First-principles data

| compound | symmetry | case | theory | remark | result |
|---|---|---|---|---|---|
| AsTeSe | C2/m | electrons | r²SCAN+SOC | The undoped crystal's own electrons and holes change the coefficient by 10 μV/K or more up to 10¹⁸ per cm³ at 300 K, up to 10¹⁹ at 600 K and up to 10²⁰ at 900 K, and the second set's often at heavier doping and lower temperature too. Those values, of which some even have their sign reversed, hang on the gap, and on giving electrons and holes the same relaxation time. r2SCAN usually makes a gap too narrow. HSE06 gives these bands a gap of 0.43 eV | thermopower S with 1e+18 carriers/cm³ at room temperature -359 μV/K; thermopower S with 1e+19 carriers/cm³ at room temperature -216 μV/K; thermopower S with 1e+20 carriers/cm³ at room temperature -132 μV/K; thermopower S with 1e+21 carriers/cm³ at room temperature -51 μV/K |
| Ga2SbAs | No. 122 | valence-band holes | HSE06+SOC | - | thermopower S with 1e+18 carriers/cm³ at room temperature 402 μV/K; thermopower S with 1e+19 carriers/cm³ at room temperature 218 μV/K; thermopower S with 1e+20 carriers/cm³ at room temperature 81 μV/K; thermopower S with 1e+21 carriers/cm³ at room temperature 30 μV/K |
| AgSnVO5 | No. 15 | conduction electrons | HSE06+SOC | - | thermopower S with 1e+18 carriers/cm³ at room temperature -517 μV/K; thermopower S with 1e+19 carriers/cm³ at room temperature -320 μV/K; thermopower S with 1e+20 carriers/cm³ at room temperature -141 μV/K; thermopower S with 1e+21 carriers/cm³ at room temperature -37 μV/K |
| moissanite-6H (SiC) | - | valence-band holes | HSE06+SOC | - | thermopower S with 1e+21 carriers/cm³ at room temperature 56 μV/K |
| CaAl2Te4 | No. 125 | valence-band holes | r²SCAN+SOC | - | thermopower S with 1e+18 carriers/cm³ at room temperature 548 μV/K; thermopower S with 1e+19 carriers/cm³ at room temperature 350 μV/K; thermopower S with 1e+20 carriers/cm³ at room temperature 159 μV/K; thermopower S with 1e+21 carriers/cm³ at room temperature 43 μV/K |
| half-Heusler LiZnAs | - | conduction electrons | HSE06+SOC | - | thermopower S with 1e+18 carriers/cm³ at room temperature -377 μV/K; thermopower S with 1e+19 carriers/cm³ at room temperature -218 μV/K; thermopower S with 1e+20 carriers/cm³ at room temperature -87 μV/K |
| walstromite (BaCa2Si3O9) | - | conduction electrons | r²SCAN+SOC | - | thermopower S with 1e+18 carriers/cm³ at room temperature -392 μV/K; thermopower S with 1e+19 carriers/cm³ at room temperature -203 μV/K; thermopower S with 1e+20 carriers/cm³ at room temperature -62 μV/K |
| YOF | No. 14 | conduction electrons | HSE06+SOC | - | thermopower S with 1e+18 carriers/cm³ at room temperature -411 μV/K; thermopower S with 1e+19 carriers/cm³ at room temperature -220 μV/K; thermopower S with 1e+20 carriers/cm³ at room temperature -74 μV/K; thermopower S with 1e+21 carriers/cm³ at room temperature -23 μV/K |
| YIr4B4 | No. 86 | valence-band holes | HSE06+SOC | - | thermopower S with 1e+18 carriers/cm³ at room temperature 10 μV/K; thermopower S with 1e+19 carriers/cm³ at room temperature 10 μV/K; thermopower S with 1e+20 carriers/cm³ at room temperature 9 μV/K; thermopower S with 1e+21 carriers/cm³ at room temperature 0 μV/K |
| YZnAsO | No. 129 | valence-band holes | HSE06+SOC | - | thermopower S with 1e+18 carriers/cm³ at room temperature 532 μV/K; thermopower S with 1e+19 carriers/cm³ at room temperature 346 μV/K; thermopower S with 1e+20 carriers/cm³ at room temperature 193 μV/K; thermopower S with 1e+21 carriers/cm³ at room temperature 59 μV/K |
| Sr3Se2S | No. 164 | conduction electrons | HSE06+SOC | - | thermopower S with 1e+18 carriers/cm³ at room temperature -489 μV/K; thermopower S with 1e+19 carriers/cm³ at room temperature -293 μV/K; thermopower S with 1e+20 carriers/cm³ at room temperature -120 μV/K; thermopower S with 1e+21 carriers/cm³ at room temperature -30 μV/K |
| dolomite-type SrSn(BO3)2 | - | valence-band holes | r²SCAN+SOC | - | thermopower S with 1e+18 carriers/cm³ at room temperature 754 μV/K; thermopower S with 1e+19 carriers/cm³ at room temperature 556 μV/K; thermopower S with 1e+20 carriers/cm³ at room temperature 358 μV/K; thermopower S with 1e+21 carriers/cm³ at room temperature 169 μV/K |
| Ca2ZnPN | No. 11 | conduction electrons | HSE06+SOC | - | thermopower S with 1e+18 carriers/cm³ at room temperature -610 μV/K; thermopower S with 1e+19 carriers/cm³ at room temperature -412 μV/K; thermopower S with 1e+20 carriers/cm³ at room temperature -222 μV/K; thermopower S with 1e+21 carriers/cm³ at room temperature -77 μV/K |
| AgMgGaSe3 | No. 8 | conduction electrons | r²SCAN+SOC | The undoped crystal's own electrons and holes change the coefficient by 10 μV/K or more up to 10¹⁸ per cm³ at 900 K, and the second set's often at heavier doping and lower temperature too. Those values hang on the gap, and on giving electrons and holes the same relaxation time. r2SCAN usually makes a gap too narrow. HSE06 gives these bands a gap of 1.30 eV | thermopower S with 1e+18 carriers/cm³ at room temperature -259 μV/K; thermopower S with 1e+19 carriers/cm³ at room temperature -99 μV/K; thermopower S with 1e+20 carriers/cm³ at room temperature -29 μV/K |
| La2Ti2O7 | No. 36 | conduction electrons | HSE06+SOC | - | thermopower S with 1e+18 carriers/cm³ at room temperature -573 μV/K; thermopower S with 1e+19 carriers/cm³ at room temperature -375 μV/K; thermopower S with 1e+20 carriers/cm³ at room temperature -184 μV/K; thermopower S with 1e+21 carriers/cm³ at room temperature -70 μV/K |
| ScGaS3 | No. 62 | valence-band holes | HSE06+SOC | - | thermopower S with 1e+18 carriers/cm³ at room temperature 566 μV/K; thermopower S with 1e+19 carriers/cm³ at room temperature 371 μV/K; thermopower S with 1e+20 carriers/cm³ at room temperature 199 μV/K; thermopower S with 1e+21 carriers/cm³ at room temperature 82 μV/K |